Computed values

formula	space group	system	functional	surface energy [J/m²]
Mn3ZnB4 (manganese zinc boride)	Pmmm, No. 47	(001) face	r2SCAN	1.56
rock-salt ErSb(100) slab	Fm-3m, No. 225	-	r2SCAN	0.62